Computed values

Compound, Symmetry, System, Method, Remark, Work function [eV]
PdNi4, R-3m, "(10-11) surface, 4.5 Å film", r2SCAN meta-GGA, -, 4.81
Y3Ag2, -, "slab cut parallel to the (100) plane, about 8 Å thick, with Au for the outermost Ag", DFT-LDA, -, 3.60
CaBi2, -, "(001) film, about 9 Å thick, with La for the outermost Ca", DFT (PBEsol), -, 3.55
Ruddlesden-Popper Sr2FeO4, -, "(001) surface, 18.7 Å film", DFT (PBE), -, 2.49
Ti2Sn2S4TeSe3, -, freestanding sheet, DFT (PBE), doubtful, 5.76
MnCo2Pd, P4mm, "(110) surface, 7.8 Å film", DFT (PBE), -, 4.48
LuGa3, -, "(111) film, about 10 Å thick, with In for the outermost Ga", DFT (PBE), -, 4.06
beta-diniobium nitride, P-31m, "(11-20) surface, 7.8 Å film", DFT-LDA, -, 3.81